Calculated properties

At the PBEsol on r²SCAN geometries level, slip by 1/3[-12-10] on (10-10) in ZnO in P63mc (between atomic planes 1.83 Å apart, under 3% compressive strain along the plane's normal, counting the work against that constant stress) (remark: not checked against measurements) shows a unstable stacking fault energy (relaxed only along the normal) of 1124 mJ/m². At the PBEsol on r²SCAN geometries level, slip by 1/2[110] on the (001) plane in Al3Sc in Pm-3m, cubic (cut between adjacent atomic planes with a spacing of 2.04 Å) (remark: not checked against measurements) shows a unstable stacking fault energy (relaxed only along the normal) of 1081 mJ/m² and a fault energy after the whole slip (relaxed only along the normal) of 335 mJ/m². At the HSE06 on r²SCAN geometries level, glide by [010] on the (100) slip plane of Ga2O3 in C2/m, monoclinic (cut between planes with d = 1.82 Å, axes chosen so that a > c > b) (remark: not checked against measurements) shows a unstable stacking fault energy (relaxed only along the normal) of 1331 mJ/m². According to r²SCAN, slip by 1/3[11-20] on the (0001) plane in MoP in P-6m2, hexagonal (remark: not checked against measurements) has a unstable stacking fault energy (also relaxed sideways) of 2279 mJ/m² and a fraction of the slip at the energy's maximum (also relaxed sideways) of 0.4. At the r²SCAN level, slip by 1/2[1-10] on (111) in PbS in Fm-3m (remark: not checked against measurements; the crystal is soft or unstable, so it depends on the cell's height) shows a unstable stacking fault energy (also relaxed sideways) of 324 mJ/m² and a fraction of the slip at the energy's maximum (also relaxed sideways) of 0.38. At the PBEsol on r²SCAN geometries level, glide by [001] on the (110) slip plane of RuAl in Pm-3m, cubic (2% biaxial compressive strain in the plane) (remark: not checked against measurements) shows a unstable stacking fault energy (relaxed only along the normal) of 1138 mJ/m². At the r²SCAN level, slip by [001] on (100) in RuSi in Pm-3m (remark: not checked against measurements) shows a unstable stacking fault energy (relaxed only along the normal) of 1253 mJ/m², a fraction of the slip at the energy's maximum (relaxed only along the normal) of 0.5 and a greatest restoring stress (relaxed only along the normal) of 16.19 GPa. According to PBEsol on r²SCAN geometries, slip by 1/3[11-20] on the (0001) plane in MoC in P-6m2, hexagonal (remark: not checked against measurements) has a unstable stacking fault energy (also relaxed sideways) of 2231 mJ/m². According to PBEsol on r²SCAN geometries, slip by 1/3[1-100] on the (0001) plane in InN in P6_3mc, hexagonal (glide set, 3% normal compression of the slip plane, enthalpy-type fault energy at the fixed normal stress this strain produces) (remark: not checked against measurements) has a unstable stacking fault energy (relaxed only along the normal) of 1593 mJ/m² and a fault energy after the whole slip (relaxed only along the normal) of 100 mJ/m². According to r²SCAN, slip by 1/2[1-10] on the (111) plane in ZnTe in F-43m, cubic (on the shuffle plane, 3% out-of-plane stretch, constant-stress work term included) (remark: not checked against measurements) has a unstable stacking fault energy (relaxed only along the normal) of 735 mJ/m², a fraction of the slip at the energy's maximum (relaxed only along the normal) of 0.5 and a greatest restoring stress (relaxed only along the normal) of 5.73 GPa. At the LDA on r²SCAN geometries level, slip by 1/2[1-11] on (110) in NiAl in Pm-3m (under 2% compressive biaxial strain in the plane) (remark: not checked against measurements) shows a unstable stacking fault energy (relaxed only along the normal) of 927 mJ/m² and a fault energy after the whole slip (relaxed only along the normal) of 792 mJ/m². At the r²SCAN level, glide by [100] on the (010) slip plane of Ag3Sn in Pmmn, orthorhombic (cut between planes with d = 2.40 Å, axes chosen so that a > c > b) (remark: not checked against measurements) shows a unstable stacking fault energy (also relaxed sideways) of 251 mJ/m² and a fraction of the slip at the energy's maximum (also relaxed sideways) of 0.38. According to r²SCAN, slip by 1/3[-12-10] on (10-11) in Y in P63/mmc (remark: not checked against measurements) has a unstable stacking fault energy (relaxed only along the normal) of 446 mJ/m², a fraction of the slip at the energy's maximum (relaxed only along the normal) of 0.5 and a greatest restoring stress (relaxed only along the normal) of 4.17 GPa. According to LDA on r²SCAN geometries, slip by 1/2[1-10] on the (111) plane in C in Fd-3m, cubic (shuffle plane, n-type with a carrier density of 2×10²⁰ cm⁻³) (remark: not checked against measurements) has a unstable stacking fault energy (relaxed only along the normal) of 9710 mJ/m². At the r²SCAN level, slip by 1/6[11-2] on (111) in GaAs in F-43m (in the glide set, with 2×10²⁰ free holes per cm³) (remark: not checked against measurements) shows a unstable stacking fault energy (relaxed only along the normal) of 1253 mJ/m², a fraction of the slip at the energy's maximum (relaxed only along the normal) of 0.5, a greatest restoring stress (relaxed only along the normal) of 17.29 GPa and a fault energy after the whole slip (relaxed only along the normal) of 51.7 mJ/m². According to LDA on r²SCAN geometries, slip by 1/3[2-1-10] on the (0001) plane in Os in P6_3/mmc, hexagonal (remark: not checked against measurements) has a unstable stacking fault energy (relaxed only along the normal) of 2075 mJ/m². According to r²SCAN, slip by 1/2[11-1] on the (112) plane in CuBe in Pm-3m, cubic (remark: not checked against measurements) has a unstable stacking fault energy (relaxed only along the normal) of 846 mJ/m², a fraction of the slip at the energy's maximum (relaxed only along the normal) of 0.52, a greatest restoring stress (relaxed only along the normal) of 11.43 GPa and a fault energy after the whole slip (relaxed only along the normal) of 353 mJ/m². At the RPBE on r²SCAN geometries level, glide by [001] on the (110) slip plane of IrAl in Pm-3m, cubic (ε_zz = +3% (z ∥ plane normal), enthalpy at the corresponding fixed σ_zz) (remark: not checked against measurements) shows a unstable stacking fault energy (relaxed only along the normal) of 920 mJ/m². According to RPBE on r²SCAN geometries, slip by 1/3[-12-10] on the (10-11) plane in Cd in P6_3/mmc, hexagonal (remark: not checked against measurements) has a unstable stacking fault energy (also relaxed sideways) of 152 mJ/m². At the r²SCAN level, glide by [001] on the (110) slip plane of GeO2 in P4_2/mnm, tetragonal (cut between adjacent atomic planes with a spacing of 0.70 Å) (remark: not checked against measurements) shows a unstable stacking fault energy (relaxed only along the normal) of 2160 mJ/m², a fraction of the slip at the energy's maximum (relaxed only along the normal) of 0.5 and a greatest restoring stress (relaxed only along the normal) of 33.07 GPa. According to r²SCAN, slip by 1/6[11-2] on (111) in BN in F-43m (in the glide set, with 10×10²⁰ free electrons per cm³) (remark: not checked against measurements) has a unstable stacking fault energy (relaxed only along the normal) of 3458 mJ/m², a fraction of the slip at the energy's maximum (relaxed only along the normal) of 0.5, a greatest restoring stress (relaxed only along the normal) of 77.02 GPa and a fault energy after the whole slip (relaxed only along the normal) of 268 mJ/m². According to LDA on r²SCAN geometries, slip by 1/3[-12-10] on (10-10) in Ti in P63/mmc (under 3% tensile strain along the plane's normal, counting the work against that constant stress) (remark: not checked against measurements; the true top may lie between two points) has a unstable stacking fault energy (relaxed only along the normal) of 165 mJ/m². At the PBEsol on r²SCAN geometries level, slip by 1/6[11-2] on the (111) plane in InAs in F-43m, cubic (glide-set plane, p-type with a carrier density of 2×10²⁰ cm^-3) (remark: not checked against measurements) shows a unstable stacking fault energy (relaxed only along the normal) of 979 mJ/m² and a fault energy after the whole slip (relaxed only along the normal) of 30.8 mJ/m². At the r²SCAN level, slip by 1/6[11-2] on the (111) plane in SiC in F-43m, cubic (glide set, electron-doped to 2×10²⁰ e⁻/cm³) (remark: not checked against measurements) shows a unstable stacking fault energy (relaxed only along the normal) of 3071 mJ/m², a fraction of the slip at the energy's maximum (relaxed only along the normal) of 0.5, a greatest restoring stress (relaxed only along the normal) of 54.81 GPa and a fault energy after the whole slip (relaxed only along the normal) of 27.4 mJ/m². At the PBEsol on r²SCAN geometries level, slip by 1/6[11-2] on the (111) plane in BAs in F-43m, cubic (glide set) (remark: not checked against measurements) shows a unstable stacking fault energy (relaxed only along the normal) of 2378 mJ/m² and a fault energy after the whole slip (relaxed only along the normal) of 30.2 mJ/m². At the HSE06 on r²SCAN geometries level, slip by 1/2[1-10] on the (111) plane in CdTe in F-43m, cubic (shuffle plane, n-type with a carrier density of 10×10²⁰ cm⁻³) (remark: not checked against measurements) shows a unstable stacking fault energy (also relaxed sideways) of 275 mJ/m². At the LDA on r²SCAN geometries level, slip by 1/2[1-11] on the (110) plane in WSi2 in I4/mmm, tetragonal (2.26 Å between the planes across the cut, both in-plane directions elongated by 2%) (remark: not checked against measurements) shows a unstable stacking fault energy (relaxed only along the normal) of 2283 mJ/m². At the r²SCAN level, slip by 1/3[-12-10] on (10-10) in Ge in P63/mmc (between atomic planes 1.15 Å apart, between its closer planes) (remark: not checked against measurements) shows a unstable stacking fault energy (also relaxed sideways) of 1755 mJ/m² and a fraction of the slip at the energy's maximum (also relaxed sideways) of 0.5. At the RPBE on r²SCAN geometries level, slip by 1/3[-12-10] on the (10-11) plane in Zr in P6_3/mmc, hexagonal (remark: not checked against measurements) shows a unstable stacking fault energy (relaxed only along the normal) of 632 mJ/m². According to r²SCAN, slip by 1/3[1-100] on the (0001) plane in GaN in P6_3mc, hexagonal (glide-set plane, p-type with a carrier density of 10×10²⁰ cm^-3) (remark: not checked against measurements) has a unstable stacking fault energy (relaxed only along the normal) of 1757 mJ/m², a fraction of the slip at the energy's maximum (relaxed only along the normal) of 0.5, a greatest restoring stress (relaxed only along the normal) of 30.63 GPa and a fault energy after the whole slip (relaxed only along the normal) of 51.9 mJ/m². At the PBEsol on r²SCAN geometries level, slip by 1/2[110] on the (001) plane in Pb in Fm-3m, cubic (remark: not checked against measurements) shows a unstable stacking fault energy (relaxed only along the normal) of 206 mJ/m². At the RPBE on r²SCAN geometries level, slip by 1/2[1-10] on the (111) plane in Cu in Fm-3m, cubic (remark: not checked against measurements) shows a unstable stacking fault energy (also relaxed sideways) of 153 mJ/m².